[PBEsol] tetragonal YAg2Al2 in P4/nmm: N(E) within ~0.2 eV of EF = 0.519 states/eV per atom
[r²SCAN] monoclinic Mg2Cd3S2Se3(010) surface in Cm, t_film = 6.3 Å: IP = 6.16 eV
[HSE06] Hf6CuAs2 in P31m, neutral Hf vacancy (11-fold site), 27-atom cell: N(E) within ~0.4 eV of EF = 0.571 states/eV per atom
[HSE06] hexagonal SrNi2Ge in P63/mmc, Ag_Ni, substitution level 1/16: N(E) within ~0.4 eV of EF = 0.414 states/eV per atom
[SCAN+rVV10] monoclinic SrV2O6 (strontium metavanadate) in C2/m, (110) surface plane, t_film = 10.0 Å (remark: doubtful: the cells may differ in a second way, such as a distortion that only some of them made, so their differences needn't come from the stated change): IP = 6.71 eV
[PBEsol] Fe4Pd4Ni5, (100)-oriented film, film thickness ~9 Å, plane indexed on the ordered lattice, Pt replacing the outermost Fe atoms: mean nearest-neighbour distance = 2.450 angstrom, geometric thickness (center to center of the outermost atoms) = 8.748 angstrom, substituent–host NN distance in the slab = 2.467 angstrom
[PET-OMat-S (machine-learned potential)] hexagonal Ti2Nb3CN4 in P-6m2, V_Ti (q = 0), pure-element reservoirs, 40-atom supercell: energy of formation = 3.79 eV
[r²SCAN] rhombohedral NbMo6(0001) surface in R-3m, t_film = 6.4 Å: mean nearest-neighbour distance = 2.635 angstrom, extent of the slab's atomic coordinates along the surface normal = 5.114 angstrom, smallest interatomic separation = 2.557 angstrom
[HSE06] triclinic Ag7HgAl4 in P1, near pair: N(E) within ~0.4 eV of EF = 0.224 states/eV per atom
[PBEsol] cubic VCrIrSi in F-43m: formation energy per atom = -0.50 eV per atom
[PBEsol] monoclinic MnFe7B8 in Cm: total magnetic moment per atom = 0.61 μB/atom
[LDA] orthorhombic Mg8PdAu2(001) surface in Immm, t_film = 6.2 Å: E_vac − EF = 3.52 eV